Simulation summary

When ordered Sc<sub>0.5</sub>Ga<sub>0.5</sub>N in R-3m (uniaxial strain ε = +2% along [0001]) is calculated with WC, the strain energy is 5.135 meV/atom and the uniaxial stress (+ tensile, − compressive) is 7.885 GPa.
We ran r2SCAN+D3(BJ) on t-selenium (sheared by +2.25% between the [0001] and [1-100] axes) and found that its strain energy is 0.957 meV/atom and its shear stress is 0.508 GPa.
We ran Buckingham (force field) on titanium dioxide in Pna2<sub>1</sub> (uniaxial strain ε = -2% along [010]) and found that its strain energy is 0.472 meV/atom and its uniaxial stress (+ tensile, − compressive) is -0.281 GPa.
We ran MACE-MPA-0 (machine-learned potential) on the magnesium bismuth oxide MgBiO<sub>3</sub> in R-3 (+2% equibiaxial strain in (10-10)) and found that its strain energy is 7.533 meV/atom and its mean biaxial stress (tension positive) is 4.243 GPa.
We ran r²SCAN on the sodium lithium silver iodide NaLi<sub>2</sub>AgI<sub>4</sub> in I-42m (uniaxial strain ε = -4.5% along [110]) and found that its strain energy is 2.716 meV/atom and its uniaxial stress (+ tensile, − compressive) is -0.554 GPa.
We ran PET-OMat-S (machine-learned potential) on Mo<sub>2</sub>Ru<sub>3</sub>Ni intermetallic in P3m1 (sheared by +0.75% between the [11-20] and [1-100] axes) and found that its strain energy is 0.185 meV/atom and its shear stress is 0.587 GPa.
When Ge<sub>5</sub>Si in P3m1 (uniaxially strained by +1.6% along [0001], zero transverse strain) is calculated with r²SCAN, the strain energy is 2.674 meV/atom and the uniaxial stress (+ tensile, − compressive) is 2.626 GPa.
We ran HSE on In<sub>4</sub>GaP<sub>3</sub>Sb<sub>2</sub> in R3m (+0.8% equibiaxial strain in (11-20)) and found that its strain energy is 0.938 meV/atom and its mean biaxial stress (tension positive) is 0.875 GPa.
When MgCd2ZnO4 in R3m (+1.8% shear strain between [0001] and [11-20]) is calculated with GGA-PBEsol, the strain energy is 0.211 meV/atom and the shear stress is 0.270 GPa.
We ran PET-OMAD-S (machine-learned potential) on the yttrium lutetium zirconium phosphide YLu<sub>3</sub>Zr<sub>2</sub>P<sub>6</sub> in Amm2 (+1.5% biaxial strain in (010), no Poisson relaxation) and found that its strain energy is 6.760 meV/atom and its mean biaxial stress (tension positive) is 3.565 GPa.
When CeFeGe3 in I4mm (-2% uniaxial strain along [001]) is calculated with LDA, the strain energy is 3.480 meV/atom and the uniaxial stress (+ tensile, − compressive) is -2.722 GPa.
We ran rVV10 on the strontium bismuth oxide SrBi<sub>2</sub>O<sub>4</sub> in R-3m (uniaxial strain ε = +1.5% along [11-20]) and found that its strain energy is 0.555 meV/atom and its uniaxial stress (+ tensile, − compressive) is 0.633 GPa.
We ran PET-OMat-S (machine-learned potential) on GaBNP in P3m1 (-3.6% biaxial strain in (0001), no Poisson relaxation) and found that its strain energy is 40.91 meV/atom and its mean biaxial stress (tension positive) is -16.17 GPa.
When NbW<sub>2</sub>Mo<sub>9</sub> intermetallic in Immm (-1.5% equibiaxial strain in (010)) is calculated with PET-OMat-S (machine-learned potential), the strain energy is 9.682 meV/atom and the mean biaxial stress (tension positive) is -6.618 GPa.
We ran r²SCAN on 2H-YCuO2 in P63/mmc (-0.8% uniaxial strain along [0001]) and found that its strain energy is 0.674 meV/atom and its uniaxial stress (+ tensile, − compressive) is -1.756 GPa.
When Pb<sub>3</sub>CdS<sub>2</sub>Se<sub>2</sub> in R3m (uniaxial strain ε = -1.5% along [11-20]) is calculated with r²SCAN, the strain energy is 1.026 meV/atom and the uniaxial stress (+ tensile, − compressive) is -0.842 GPa.
We ran rSCAN on Al<sub>2</sub>NP in R3m (-3% equibiaxial strain in (0001)) and found that its strain energy is 22.89 meV/atom and its mean biaxial stress (tension positive) is -7.729 GPa.
We ran r2SCAN-L on the strontium osmium oxide SrOs<sub>2</sub>O<sub>6</sub> in P-31m (+1.5% biaxial strain in (0001), no Poisson relaxation) and found that its strain energy is 5.903 meV/atom and its mean biaxial stress (tension positive) is 5.045 GPa.
We ran r2SCAN+D3(BJ) on the potassium strontium tin sulfide K<sub>2</sub>SrSnS<sub>4</sub> in I-42m (-4.5% biaxial strain in (001), no Poisson relaxation) and found that its strain energy is 23.64 meV/atom and its mean biaxial stress (tension positive) is -3.632 GPa.
We ran GGA-PBEsol on Ca<sub>3</sub>PBr<sub>3</sub> in Pm-3m (uniaxial strain ε = -1.5% along [001]) and found that its strain energy is 2.027 meV/atom and its uniaxial stress (+ tensile, − compressive) is -1.518 GPa.
We ran SevenNet-0 (machine-learned potential) on Pd<sub>4</sub>AuSn intermetallic in C2/m (uniaxial strain ε = +0.75% along [001]) and found that its strain energy is 0.128 meV/atom and its uniaxial stress (+ tensile, − compressive) is 0.286 GPa.
When ordered In0.25Ga0.25Al0.5N in P-42m ((001) biaxial strain, ε = +1%) is calculated with r²SCAN, the strain energy is 1.606 meV/atom and the mean biaxial stress (tension positive) is 2.338 GPa.
When GaAlB<sub>2</sub>N<sub>4</sub> in Pm (+3% equibiaxial strain in (010)) is calculated with GGA-PBEsol, the strain energy is 29.51 meV/atom and the mean biaxial stress (tension positive) is 18.49 GPa.
We ran GGA-PBEsol on Cd<sub>4</sub>MgS<sub>4</sub>Se in R3m (+2.4% biaxial strain in (11-20), no Poisson relaxation) and found that its strain energy is 11.19 meV/atom and its mean biaxial stress (tension positive) is 2.857 GPa.